Simulation summary

gaseous C6H5F⁺, doublet, cation of: fluorobenzene by ωB97X-D3(BJ) => minimum Hirshfeld spin population of an individual CH moiety 0.03, maximum Hirshfeld spin population on a single CH group 0.37
gaseous PhSH⁺, doublet, cation of: benzenethiol by ωB97X-D3(BJ) => minimum Hirshfeld spin population of an individual CH moiety -0.03, maximum Hirshfeld spin population on a single CH group 0.25
gaseous C6H5I⁻, doublet, anion of: iodobenzene by ωB97X-D3(BJ) => minimum Hirshfeld spin population of an individual CH moiety -0.02, maximum Hirshfeld spin population on a single CH group 0.04
gaseous MeCp, name: methylcyclopentadienyl radical by ωB97X-D3(BJ) => minimum Hirshfeld spin population of an individual CH moiety -0.03, maximum Hirshfeld spin population on a single CH group 0.33